hydroxylated monoclinic HfO2(001) (7.6 bridging OH per nm²) with adsorbed HF, adsorbed as the whole molecule, 0.95 per square nanometre | r2SCAN+rVV10 (remark: at best metastable, as a reacted form is lower in r2SCAN+rVV10) | length of the shortest adsorbate-to-surface F-Hf bond 2.42 Å | shortest F-H···O hydrogen bond length, from adsorbate H to acceptor O 1.50 Å | largest Δr(F–H) upon adsorption 0.088 Å